First-principles data

DFT-r2SCAN gives V2Se2O11 [C2/c] a net moment of 0.00 μB/atom.
PBE+U predicts that RbPtFeF5 [Imma] has a net moment of 0.00 μB/atom.